Computed values

monoclinic Ba₃(O₂)₇ (space group C2/m, No. 12)
functional: r2SCAN+rVV10
density: 3.79 g cm⁻³
ΔE vs. competing phases: 30 meV per atom
cohesive energy: 3.89 eV atom⁻¹

PuNi3-type PrNi₃
functional: DFT-r2SCAN
density: 8.78 g cm⁻³
ΔE vs. competing phases: 6 meV per atom
density of states at the Fermi level: 0.75 per eV per atom

orthorhombic Zr₅Pd₆Sn₆Sb₃ (space group P222₁, No. 17)
functional: DFT-PBEsol
density: 8.27 g cm⁻³
ΔE vs. competing phases: 80 meV per atom
density of states at the Fermi level: 0.43 per eV per atom

tetragonal ZnB₂O₄ (space group I4̄, No. 82)
functional: DFT-r2SCAN
density: 4.32 g cm⁻³
ΔE vs. competing phases: 38 meV per atom
cohesive energy: 5.92 eV atom⁻¹
expt.: ZnB2O4 (phase not stated): density = 4.2 g/cm³ (single crystal)

cubic ordered LaAs₀.₂₅P₀.₇₅ (space group Pm3̄m, No. 221)
functional: r2SCAN+rVV10
density: 5.34 g cm⁻³
ΔE vs. competing phases: 5 meV per atom
cohesive energy: 5.64 eV atom⁻¹

Zr2Ta4InC4Sb (space group P3m1)
functional: DFT-r2SCAN
density: 10.88 g cm⁻³
cohesive energy: 7.21 eV atom⁻¹
density of states at the Fermi level: 0.26 per eV per atom

trigonal Li₄FeCoN₂ (space group P3̄m1, No. 164)
functional: DFT-r2SCAN
density: 3.25 g cm⁻³
ΔE vs. competing phases: 79 meV per atom
cohesive energy: 3.53 eV atom⁻¹
density of states at the Fermi level: 0.05 per eV per atom

orthorhombic Ni₂GeSe (space group Pmma, No. 51)
functional: r2SCAN+rVV10
density: 7.82 g cm⁻³
ΔE vs. competing phases: 109 meV per atom
cohesive energy: 4.37 eV atom⁻¹
density of states at the Fermi level: 0.47 per eV per atom

trigonal Mg₂CdN₂ (space group P3̄m1, No. 164)
functional: r2SCAN+rVV10
density: 5.03 g cm⁻³
ΔE vs. competing phases: 217 meV per atom
cohesive energy: 3.34 eV atom⁻¹

hexagonal Zr₂Nb₂C₃As (space group P6₃/mmc, No. 194)
functional: DFT-PBEsol
density: 7.46 g cm⁻³
ΔE vs. competing phases: 38 meV per atom
density of states at the Fermi level: 0.50 per eV per atom

Ba3(O2)4 (space group P-1)
functional: r2SCAN+rVV10
density: 4.95 g cm⁻³
cohesive energy: 4.42 eV atom⁻¹

Ca3Mg2Te5 (space group P63/mmc)
functional: r2SCAN+rVV10
density: 4.53 g cm⁻³
ΔE vs. competing phases: 36 meV per atom
cohesive energy: 3.81 eV atom⁻¹

triclinic FeTiO₃ (space group P1̄, No. 2)
functional: r2SCAN+U
density: 4.74 g cm⁻³
ΔE vs. competing phases: -15 meV per atom
expt.: FeTiO3 (ilmenite, R-3): density = 4.788 g/cm³

cubic NaCd₂₆Se₂₆At (space group F4̄3m, No. 216)
functional: HSEsol
density: 5.63 g cm⁻³
ΔE vs. competing phases: 27 meV per atom

monoclinic KYHfTiO₆ (space group P2₁/c, No. 14)
functional: r2SCAN+rVV10
density: 5.75 g cm⁻³
ΔE vs. competing phases: 35 meV per atom
cohesive energy: 6.86 eV atom⁻¹

Ti2ZnBi (space group P4/mmm)
functional: DFT-r2SCAN
density: 8.17 g cm⁻³
cohesive energy: 3.31 eV atom⁻¹
density of states at the Fermi level: 0.642 per eV per atom